Calculated properties

With HSE06-D3(BJ)//r2SCAN+rVV10, we obtain for a neutral Sn atom on Ga's site in bare GaAs(111)B-(2×2) (1.66 nm² cell) (remark: r2SCAN+rVV10 missed its lab check) an energy change on moving the atom from the sixth layer to the second layer of -0.53 eV and an E(layer 4) − E(layer 6) of -0.09 eV.